Calculated properties

When the bimolecular gas-phase insertion step GeH2 + WF6 → W(GeH2F)F5 is calculated with r²SCAN-D4//ωB97X-D3(BJ) (remark: the same calculation in ωB97M-V missed its lab check on transition metals' reaction enthalpies), the ΔH_rxn at 298 K is -72.1 kJ/mol.
When the P_N–Va_Ga pair in wurtzite GaN in #186 (charge -3, Cs symmetry, local vibrational mode: the highest of 3, in a phonon gap) is calculated with r²SCAN (remark: its lab check passed, but had no case like this), the harmonic vibrational wavenumber is 433 cm^-1.
When the aqueous-phase reaction between HF and Si(OH)2(OSiH3)(CH2CH2CH2NH2) forming SiF(OH)2(CH2CH2CH2NH2) and SiH3(OH) (1 M in pure H2O, no dissociation, no explicit solvent waters) is calculated with ωB97M-V/C-PCM//B3LYP-D4 (remark: checked against only a few measurements), the ΔG of reaction (25 °C) is -32.0 kJ/mol.
We ran r²SCAN on a Mn_B center in zinc-blende BAs (N↑ − N↓ equivalent to 3 μB at q = +1 and 4 μB at q = 0) (remark: may be a broken-symmetry spin state; such values missed their lab check) and found that its emission linewidth at 0 K for electron capture by the +1 charge state is 0.09 eV.
When the aqueous cleavage of the Si-Sb bond of SiH2(OH)-SbH2 (a cluster model of antimony-doped silicon) by F⁻ with NH4⁺ (3 additional explicit water molecules, 1 M preassociated etchant, associative pathway) is calculated with ωB97M-V/SMD//B3LYP-D4 (remark: this method missed its lab check; the change with temperature is unreliable; the vibrations don't confirm a saddle), the Gibbs energy of activation at 80 °C taken as the largest increase from the reactants or any preceding minimum is 50.3 kJ/mol and the log10 of the reaction rate per bond in 1/s from the Eyring equation at 80 °C with the preassociated etchant complex at 1 M is 5.4.
When Ni_Si at the (112)[1-10] symmetric tilt grain boundary in C11b WSi2 (one solute per 0.82 nm² of GB, occupying the Si site that is most compressed) is calculated with r²SCAN (remark: not checked against measurements), the bulk-to-segregation-site energy difference for the solute, substitutional in bulk WSi2 as reference (negative = exothermic segregation) is -0.33 eV.
We ran r²SCAN on r²SCAN+rVV10 geometries on an I atom (bonded to C, and to 2 Co of the surface) of intact adsorbed EtI on clean Co(0001) (at a coverage of 1.19/nm²) (remark: at best metastable, as a reacted form is lower) and found that its Bader atomic charge q(I) in the electronic ground state is 0.03 e, its Bader charge of I with the core hole (hole charge included) is 0.19 e and its gain in QTAIM electron population of the adsorbate due to the core hole (exaggerates the charge transfer) is 0.81.
When interstitial H near the interface of HfO2 on Si(001) (0.1 Å into the amorphous HfO2 from interface 2, the lower (001) face of Si against HfO2, bonded to 2 Si at charge +1, bonded to 1 Si at charge -1) is calculated with HSE (remark: one site in one model; its rebonding leaves an atom further out short of a bond), the total spin magnetisation in charge state 0 is 1 μB, the shortest bond distance from the H atom, to a neighbouring Si, charge state 0 is 1.494 Å, the q_IAO(H), charge state 0 is -0.09 e and the max. Hirshfeld spin per atom (Si, q = 0) is 0.43 μB.
We ran PBE0-D3(BJ)/SMD//B3LYP-D4 with no outer waters and a literature proton hydration energy on the conversion of [Ti(C2O4)2(H2O)3] to [Ti(C2O4)2(OH)(H2O)]⁻ in water by H⁺ dissociation coupled with H2O elimination (ligand, in any protonation state: oxalate) (remark: the same calculation in ωB97M-V/SMD missed its lab check; the method's mean absolute error on like measurements is 4.1 log units) and found that its acidity constant pK_a at 25 °C is -9.7.
When an O atom (of a hydroxyl; neighbours Zn at 2.05 Å (which has 4 O), In at 2.21 Å (6 O), Zn at 2.30 Å (5 O); H at 0.996 Å; 1.0 Å from the defect) at interstitial H (charge +1; as a hydroxyl; nearest metals Zn at 2.4 Å, In at 2.7 Å, In at 2.7 Å, Zn at 2.8 Å and In at 2.9 Å) in amorphous ternary oxide containing indium and zinc in a mole ratio of 2 to 1 (spectrum broadened by 1 eV, photon energies calibrated using the experimental ZnO peak) is calculated with r²SCAN with half a core hole (remark: such values missed their lab check; a learned potential made the glass; includes a lasting rearrangement of the glass), the O K-edge absorption threshold (taken at a cross-section of 0.25 Mb) is 533.58 eV, the E_centroid (O K-edge XAS, 528–548 eV) is 539.79 eV, the 1st peak energy in O K-XANES (of 2 peaks) is 535.8 eV and the O K-edge photoabsorption peak location (no. 2 of 2) is 540.9 eV.
We ran GGA-PBEsol on the band of the Pt-O stretch of O bonded to Mo and Pt (mixed with the skeletal bend at Mo bonded to Cl, two O and three Pt; one mode per cell) at the reacting site after the step MoO2Cl2 → MoO2Cl* + Cl* on clean Pt(111) (cell area 1.1 nm²) (remark: the product may have lower forms) and found that its average bond length for the stretching mode is 2.106 Å.
When near-interface O vacancy in HfSiO4/Si(001) (5.6 Å inside amorphous HfSiO4 from interface 1 between HfSiO4 and the upper (001) surface of Si, site with 1 Hf + 1 Si coordination) is calculated with TASK (remark: one site in one model; shallow levels aren't counted), the stable defect charge state q from VBM to CBM of Si is 0.00 e.
We ran RPBE//r²SCAN+rVV10 on the etch step (*Si)(*SiH)2Si• + XeF2(g) → (*Si)(*SiH)2SiF + XeF(g) (the dangling bond taking F from XeF2) on H/Si(110) at a coverage of one H on every top-layer Si atom (1.25 nm² surface cell) (remark: r2SCAN+rVV10 missed its lab check on barriers; a barrierless path may exist; other bonds change too; semilocal DFT tends to lower or remove radicals' barriers) and found that its backward activation energy E_a,b (adsorbed products as reference) is 5.65 eV and its effective activation energy E_a,eff (largest rise from any state to any subsequent state, desorption included) is 2.47 eV.
When interstitial H near the interface of Hf0.5Zr0.5O2/SiO2 on Si(001) (0.6 Å into the amorphous SiO2 from interface 2, the first interface of SiO2 with Hf0.5Zr0.5O2, bonded to 1 O at charge +1, bonded to 1 Hf at charge -1) is calculated with HSE (remark: one site in one model; the H stays a proton, with its electrons on the stack's own atoms; this method missed its lab check), the isotropic Zr-91 hyperfine coupling constant of the atom with the largest spin density, charge state 0 is -124.6 MHz.
We ran r²SCAN ΔSCF on an O atom (neighbours Ga at 1.85 Å (which has 4 O), Ga at 1.95 Å (4 O), In at 2.19 Å (6 O), Zn at 2.29 Å (4 O)) in amorphous In-Ga-Zn oxide (In:Ga:Zn = 2:1:1) (defect-free, quenched sample 8) (remark: not checked against measurements; a learned potential made the glass) and found that its O 1s core-level binding energy shift relative to the O average in the defect-free film is 1.00 eV.
When the reaction CoCp(CO)2 → Co(C5H5)(CO)* + CO* (dissociative adsorption) on clean Ta(110) (1.23 nm² surface cell) is calculated with RPBE//r²SCAN+rVV10 (remark: not checked against measurements), the E_ads before reaction (negative = bound) is -3.75 eV, the reaction energy relative to the separated reactants is -3.45 eV and the reaction energy at the most stable site found, from separated reactants to product is -3.94 eV.
When the reaction Hf-O + NH3 → Hf-NH2 + H-O of one molecule with one Hf-O bond in amorphous Hf2Si2O5N2 (at one 2.03 Å bond picked as typical, with the attacked Hf bonded to 5 O and 1 N, and the leaving O to 1 Si and 2 Hf at angles of 84° and 131° to the bond, in the product) is calculated with r²SCAN+rVV10 (remark: a learned potential made the glass; other bonds change too; the attacked bond doesn't fully break), the Hf···O separation of the attacked centre and the leaving atom is 2.17 Å, the distance between the attacked Hf and the N of the molecule is 2.37 Å, the distance between the N of the molecule and the transferred H is 3.70 Å and the distance between the leaving O and the transferred H is 1.01 Å.
We ran rev-vdW-DF2 on the band of the C-C stretch of CH3 bonded to C (the 3rd highest in wavenumber of 3 such; 2 modes per cell) at the reacting site after the step O-H* + Mo(NtBu)2(NMe2)2 → O-Mo(NtBu)2(NMe2)* + HNMe2 on α-cristobalite SiO2(101) with a single-silanol density of 4.9 nm⁻² (cell area 1.6 nm²) (remark: the product may have lower forms) and found that its average bond length for the stretching mode is 1.538 Å.
When a free-standing (112) film of 8 cation layers cut from tetragonal (P42/nmc) HfO2 (indexed on a 3.6 × 3.6 × 5.2 Å cell, with 1 HCl taken up on each face per 36 Å² cell) is calculated with r²SCAN+rVV10 (remark: not checked against measurements; the bare film is only metastable; it may have no barrier to the lower form; sensitive to the arrangement of H; only metastable), the ionization energy shift with respect to the bare film (referenced to the bulk band edge, average of both faces) is 2.64 eV.
We ran B3LYP-D4/C-PCM on the fourth intermediate in the aqueous cleavage of the Ge-N bond of GeF3-NHGe(OH)3 (a cluster model of the oxidised surface of a nitride of Ge) by OH⁻ (3 further explicit waters, etchant at 1 mol/L, associative path; at this point: adduct) and found that its Ge–N_LG distance (LG: leaving group) is 2.103 Å.
We ran rev-vdW-DF2 on r²SCAN+rVV10 geometries on one B atom on free-standing monolayer 1H-MoS2 with two S vacancies, one in each face and as close as they can be (remark: r2SCAN+rVV10 missed the one such barrier measured; bonds of the sheet break open; partly strain, at r2SCAN+rVV10's lattice constant) and found that its transition-state energy for permeation relative to the free atom is -4.69 eV and its ΔE_TS (permeation, pristine-sheet adatom reference) is -2.01 eV.
When a Fe_Ga center in ZnInGaO4 in #160 (ordered structure, neutral charge state, 5 unpaired electrons, defect concentration 1×10²⁰ cm⁻³) is calculated with PBEsol (partly with r²SCAN force constants) + T-matrix and Boltzmann transport (remark: the same calculation in r2SCAN missed its lab check; leaves out scattering by the defect's spin or reorientation; the real, disordered material conducts heat much less well), the lattice contribution to the thermal conductivity in the c direction at 300 K is 16.7 W m⁻¹ K⁻¹.
When diffusion of the pair of substitutional Cl and a vacancy on Rh sites along the Σ5 (310)[001] symmetric tilt grain boundary in CsCl-type RhAl is calculated with RPBE (remark: not checked against measurements), the point-defect segregation energy from bulk RhAl (negative if exothermic) is -1.93 eV.
When the reaction CH3CH2I* → CH2CH2I* + H* on Mo(110) precovered with 1.8 CH2CHCHCH2 per nm² (1.12 nm² cell) is calculated with rev-vdW-DF2 (remark: the layer has a lower arrangement that the search missed; the saddle is mainly another motion than the bond's breaking; further bonds break past the saddle), the TS C···H distance (bond cleavage) is 1.12 Å, the magnitude of the imaginary frequency at the transition state in the rigid-slab approximation is 193 cm^-1, the Q_ads^TS (Bader, net) is -0.33 e and the zero-point energy correction to the forward activation energy is -0.04 eV.